First-principles data

4H-SiC in P6_3mc, no. 186, C-on-Si antisite next to Cl replacing C, on the hexagonal site of C and the quasi-cubic site of Si, net spin 1 μB at charge 0 and 0 μB at charge -1 by DD-r²SCAN (remark: the same atoms are lower as another defect; depends on the cell's size; such values missed their lab check) -> reorganization energy in charge state 0, from the optimized geometry of charge state -1 0.59 eV, Huang–Rhys factor in charge state 0, starting from the geometry of charge state -1 9.3, effective mode energy in charge state 0, one-dimensional 0/-1 configuration coordinate 59 meV, reorganization energy in charge state -1, from the optimized geometry of charge state 0 0.47 eV, Huang–Rhys factor in charge state -1, starting from the geometry of charge state 0 7.1, effective mode energy in charge state -1, one-dimensional 0/-1 configuration coordinate 61 meV
wurtzite AlN in P6_3mc, no. 186, Y replacing Al, net spin 1 μB at charge +1 and 0 μB at charge 0 by HSE06 (remark: from an extrapolated curve; such values missed their lab check) -> reorganization energy in charge state +1, from the optimized geometry of charge state 0 0.64 eV, Huang–Rhys factor in charge state +1, starting from the geometry of charge state 0 14
diamond cubic Si, substitutional Pt dopant by DD-RSH-CAM (remark: not converged with the cell's size; unreliable, as a larger cell changes the relaxation energy greatly) -> Franck–Condon shift for electron capture at charge +1 0.22 eV
luzonite Ga3AlAs4, Ca replacing Ga, an ordered alloy by r²SCAN with HSE06 band edges (remark: unreliable, as a larger cell changes the relaxation energy greatly; this method missed its lab check on levels) -> Franck–Condon shift for electron capture at charge 0 0.23 eV, mean phonon energy ħω for electron capture at q = 0 19 meV
monoclinic HfO2, Ti replacing Hf next to N in an interstitial position, net spin 0 μB at charge +1 and 1 μB at charge 0, in a metastable form at charge +1 by r2SCAN (remark: one charge is never the lowest (negative U); such values missed their lab check) -> reorganization energy in charge state +1, from the optimized geometry of charge state 0 1.02 eV, Huang–Rhys factor in charge state +1, starting from the geometry of charge state 0 24, effective mode energy in charge state +1, one-dimensional +1/0 configuration coordinate 35 meV, reorganization energy in charge state 0, from the optimized geometry of charge state +1 1.16 eV, Huang–Rhys factor in charge state 0, starting from the geometry of charge state +1 29, effective mode energy in charge state 0, one-dimensional +1/0 configuration coordinate 34 meV
HfZrO4 in Pc, no. 7, Au replacing Hf, net spin 0 μB at charge +1 and 1 μB at charge 0 by HISS (remark: such values missed their lab check) -> reorganization energy in charge state +1, from the optimized geometry of charge state 0 1.66 eV, Huang–Rhys factor in charge state +1, starting from the geometry of charge state 0 42, effective mode energy in charge state +1, one-dimensional +1/0 configuration coordinate 35 meV, reorganization energy in charge state 0, from the optimized geometry of charge state +1 1.91 eV, Huang–Rhys factor in charge state 0, starting from the geometry of charge state +1 65, effective mode energy in charge state 0, one-dimensional +1/0 configuration coordinate 26 meV
bixbyite In2O3 in Ia-3, Sn on In's site next to a vacancy of O, on the In site with 6 O neighbours at a mean 2.19 Å, net spin 1 μB at charge +2 and 0 μB at charge +1 by r2SCAN (remark: one charge is never the lowest (negative U); the pair isn't bound at some charges; such values missed their lab check) -> reorganization energy in charge state +2, from the optimized geometry of charge state +1 0.70 eV, Huang–Rhys factor in charge state +2, starting from the geometry of charge state +1 31, effective mode energy in charge state +2, one-dimensional +2/+1 configuration coordinate 17 meV, effective mode energy in charge state +1, one-dimensional +2/+1 configuration coordinate 18 meV
zinc-blende GaP in F-43m, no. 216, Rh replacing Ga, net spin 2 μB at charge 0 and 3 μB at charge -1, in a metastable form at charge 0 by r2SCAN (remark: such values missed their lab check) -> reorganization energy in charge state 0, from the optimized geometry of charge state -1 0.14 eV, Huang–Rhys factor in charge state 0, starting from the geometry of charge state -1 7.0, effective mode energy in charge state 0, one-dimensional 0/-1 configuration coordinate 18 meV, reorganization energy in charge state -1, from the optimized geometry of charge state 0 0.15 eV, Huang–Rhys factor in charge state -1, starting from the geometry of charge state 0 7.2, effective mode energy in charge state -1, one-dimensional 0/-1 configuration coordinate 19 meV
cubic ZnSe, As replacing Se, net spin 0 μB at charge +1 and 1 μB at charge 0 by r2SCAN (remark: one charge would lose its carrier to a band; from an extrapolated curve; such values missed their lab check) -> reorganization energy in charge state +1, from the optimized geometry of charge state 0 0.29 eV
tetragonal SrTiO3 in I4/mcm, Tc on Ti's site, net spin 3 μB at charge 0 and 2 μB at charge -1 by HISS (remark: depends on the cell's size; may include a distortion of the host itself; from an extrapolated curve; such values missed their lab check) -> reorganization energy in charge state -1, from the optimized geometry of charge state 0 0.80 eV, Huang–Rhys factor in charge state -1, starting from the geometry of charge state 0 16
alpha-Al2O3, Re replacing Al, net spin 1 μB at charge -1 and 0 μB at charge -2 by HSE06 (remark: such values missed their lab check) -> reorganization energy in charge state -1, from the optimized geometry of charge state -2 1.20 eV, Huang–Rhys factor in charge state -1, starting from the geometry of charge state -2 19, effective mode energy in charge state -1, one-dimensional -1/-2 configuration coordinate 52 meV, reorganization energy in charge state -2, from the optimized geometry of charge state -1 1.18 eV, Huang–Rhys factor in charge state -2, starting from the geometry of charge state -1 19, effective mode energy in charge state -2, one-dimensional -1/-2 configuration coordinate 51 meV
B1 MgO, missing Mg atom, net spin 3 μB at charge +1 and 2 μB at charge 0 by r2SCAN (remark: one charge would lose its carrier to a band; depends on the cell's size; such values missed their lab check) -> reorganization energy in charge state +1, from the optimized geometry of charge state 0 0.44 eV, Huang–Rhys factor in charge state +1, starting from the geometry of charge state 0 5.2, effective mode energy in charge state +1, one-dimensional +1/0 configuration coordinate 38 meV, reorganization energy in charge state 0, from the optimized geometry of charge state +1 0.45 eV, Huang–Rhys factor in charge state 0, starting from the geometry of charge state +1 5.3, effective mode energy in charge state 0, one-dimensional +1/0 configuration coordinate 46 meV
A-type La2O3, C replacing O, net spin 1 μB at charge +5 and 0 μB at charge +4, in a metastable form at charge +4 by r2SCAN (remark: one charge is never the lowest (negative U); an unsure charge correction; such values missed their lab check) -> reorganization energy in charge state +5, from the optimized geometry of charge state +4 1.56 eV, Huang–Rhys factor in charge state +5, starting from the geometry of charge state +4 39, effective mode energy in charge state +5, one-dimensional +5/+4 configuration coordinate 37 meV, reorganization energy in charge state +4, from the optimized geometry of charge state +5 1.34 eV, Huang–Rhys factor in charge state +4, starting from the geometry of charge state +5 31, effective mode energy in charge state +4, one-dimensional +5/+4 configuration coordinate 39 meV
h-BN in P6_3/mmc, no. 194, C replacing N, net spin 0 μB at charge +1 and 1 μB at charge 0 by DD-r²SCAN (remark: such values missed their lab check) -> reorganization energy in charge state +1, from the optimized geometry of charge state 0 0.26 eV, Huang–Rhys factor in charge state +1, starting from the geometry of charge state 0 3.0, effective mode energy in charge state +1, one-dimensional +1/0 configuration coordinate 59 meV, reorganization energy in charge state 0, from the optimized geometry of charge state +1 0.28 eV, Huang–Rhys factor in charge state 0, starting from the geometry of charge state +1 3.1, effective mode energy in charge state 0, one-dimensional +1/0 configuration coordinate 64 meV
rutile GeO2 in P42/mnm, Fe on Ge's site, net spin 4 μB at charge 0 and 5 μB at charge -1, in a metastable form at charge 0 by HSE06 (remark: such values missed their lab check) -> reorganization energy in charge state 0, from the optimized geometry of charge state -1 0.95 eV, Huang–Rhys factor in charge state 0, starting from the geometry of charge state -1 14, effective mode energy in charge state 0, one-dimensional 0/-1 configuration coordinate 61 meV, reorganization energy in charge state -1, from the optimized geometry of charge state 0 1.13 eV, Huang–Rhys factor in charge state -1, starting from the geometry of charge state 0 16, effective mode energy in charge state -1, one-dimensional 0/-1 configuration coordinate 65 meV
InGaZnO4 in P2/m, no. 10, Zn-on-Ga antisite next to a missing Ga atom, with its cations ordered, net spin 3 μB at charge +1 and 2 μB at charge 0, in a metastable form at charge +1 by DD-r²SCAN (remark: the same atoms are lower as another defect; from an extrapolated curve; such values missed their lab check) -> reorganization energy in charge state +1, from the optimized geometry of charge state 0 0.93 eV, Huang–Rhys factor in charge state +1, starting from the geometry of charge state 0 36
α-quartz SiO2 in P3221, Ge on Si's site next to Sn on Si's site, net spin 0 μB at charge 0 and 1 μB at charge -1 by r2SCAN (remark: the same atoms are lower as another defect; such values missed their lab check) -> reorganization energy in charge state 0, from the optimized geometry of charge state -1 1.94 eV, reorganization energy in charge state -1, from the optimized geometry of charge state 0 1.42 eV
diamond-cubic Ge in Fd-3m, no. 227, substitutional W dopant, net spin 2 μB at charge 0 and 1 μB at charge -1 by r2SCAN (remark: the spin is unsure; one charge would lose its carrier to a band; such values missed their lab check) -> reorganization energy in charge state 0, from the optimized geometry of charge state -1 0.05 eV, Huang–Rhys factor in charge state 0, starting from the geometry of charge state -1 2.8, effective mode energy in charge state 0, one-dimensional 0/-1 configuration coordinate 19 meV, reorganization energy in charge state -1, from the optimized geometry of charge state 0 0.05 eV, Huang–Rhys factor in charge state -1, starting from the geometry of charge state 0 2.8, effective mode energy in charge state -1, one-dimensional 0/-1 configuration coordinate 19 meV
monoclinic ZrO2 in P21/c, Ti on Zr's site, net spin 0 μB at charge 0 and 1 μB at charge -1 by HSE06 (remark: such values missed their lab check) -> reorganization energy in charge state 0, from the optimized geometry of charge state -1 1.01 eV, Huang–Rhys factor in charge state 0, starting from the geometry of charge state -1 17, effective mode energy in charge state 0, one-dimensional 0/-1 configuration coordinate 54 meV, reorganization energy in charge state -1, from the optimized geometry of charge state 0 1.06 eV, Huang–Rhys factor in charge state -1, starting from the geometry of charge state 0 19, effective mode energy in charge state -1, one-dimensional 0/-1 configuration coordinate 51 meV
cubic diamond (C), substitutional Au dopant, net spin 2 μB at charge +1 and 3 μB at charge 0 by HSE06 (remark: the spin is unsure; such values missed their lab check) -> reorganization energy in charge state +1, from the optimized geometry of charge state 0 0.17 eV, Huang–Rhys factor in charge state +1, starting from the geometry of charge state 0 5.1, effective mode energy in charge state +1, one-dimensional +1/0 configuration coordinate 34 meV, reorganization energy in charge state 0, from the optimized geometry of charge state +1 0.16 eV, Huang–Rhys factor in charge state 0, starting from the geometry of charge state +1 4.9, effective mode energy in charge state 0, one-dimensional +1/0 configuration coordinate 33 meV
zinc-blende GeSi, Cr replacing Ge by r²SCAN with HSE06 band edges (remark: unreliable, as a larger cell changes the relaxation energy greatly; this method missed its lab check on levels) -> lattice relaxation energy for hole capture by the -1 charge state 0.18 eV
cubic Y2O3 in Ia-3, no. 206, O interstitial, net spin 0 μB at charge +2 and 1 μB at charge +1 by HSE06 (remark: from an extrapolated curve; such values missed their lab check) -> reorganization energy in charge state +2, from the optimized geometry of charge state +1 2.00 eV
wurtzite GaN, As replacing N next to a missing N atom, net spin 1 μB at charge +2 and 0 μB at charge +1 by HISS (remark: one charge is never the lowest (negative U); such values missed their lab check) -> reorganization energy in charge state +2, from the optimized geometry of charge state +1 0.75 eV, Huang–Rhys factor in charge state +2, starting from the geometry of charge state +1 29, effective mode energy in charge state +2, one-dimensional +2/+1 configuration coordinate 22 meV, reorganization energy in charge state +1, from the optimized geometry of charge state +2 0.91 eV, Huang–Rhys factor in charge state +1, starting from the geometry of charge state +2 31, effective mode energy in charge state +1, one-dimensional +2/+1 configuration coordinate 26 meV
rutile SnO2 in P42/mnm, Cr on Sn's site, net spin 1 μB at charge +1 and 2 μB at charge 0 by r2SCAN (remark: the spin is unsure; such values missed their lab check) -> reorganization energy in charge state +1, from the optimized geometry of charge state 0 0.59 eV, Huang–Rhys factor in charge state +1, starting from the geometry of charge state 0 10, effective mode energy in charge state +1, one-dimensional +1/0 configuration coordinate 48 meV, reorganization energy in charge state 0, from the optimized geometry of charge state +1 0.65 eV, Huang–Rhys factor in charge state 0, starting from the geometry of charge state +1 11, effective mode energy in charge state 0, one-dimensional +1/0 configuration coordinate 49 meV
CuAu-type InGaAs2, Sb replacing Ga, net spin 0 μB at charge +2 and 1 μB at charge +1 by HISS (remark: such values missed their lab check) -> reorganization energy in charge state +2, from the optimized geometry of charge state +1 0.22 eV, Huang–Rhys factor in charge state +2, starting from the geometry of charge state +1 13, effective mode energy in charge state +2, one-dimensional +2/+1 configuration coordinate 16 meV, reorganization energy in charge state +1, from the optimized geometry of charge state +2 0.20 eV, Huang–Rhys factor in charge state +1, starting from the geometry of charge state +2 13, effective mode energy in charge state +1, one-dimensional +2/+1 configuration coordinate 15 meV
zinc-blende GaAs in F-43m, Cl on As's site, net spin 1 μB at charge +1 and 0 μB at charge 0 by r2SCAN (remark: one charge is never the lowest (negative U); from an extrapolated curve; such values missed their lab check) -> reorganization energy in charge state +1, from the optimized geometry of charge state 0 1.11 eV, reorganization energy in charge state 0, from the optimized geometry of charge state +1 0.58 eV